When a single In adatom on Cu(110) is calculated with transition-state theory on PBEsol with r²SCAN+rVV10's prefactor (remark: the same calculation in r2SCAN+rVV10 missed its lab check on barriers), the adatom hop rate per path along the second-easiest diffusion direction at 25 °C is 1.5 s⁻¹, the adatom hop rate per path along the second-easiest diffusion direction at 100 °C is 430 s⁻¹, the adatom hop rate per path along the second-easiest diffusion direction at 250 °C is 280000 s⁻¹ and the adatom hop rate per path along the second-easiest diffusion direction at 400 °C is 1e+07 s⁻¹.